{"formula": "W4Ti2CN5", "sg": "P3m1", "case": "substitutional B impurity at the C site, substitution level 1/4", "xc": "DFT (r2SCAN)", "density of states within about 0.4 eV of the Fermi level [states/eV per atom]": 0.431}
{"formula": "Y4PdAg2Ga", "sg": "R-3m", "xc": "DFT (PBEsol)", "volume [Å³/atom]": 22.2}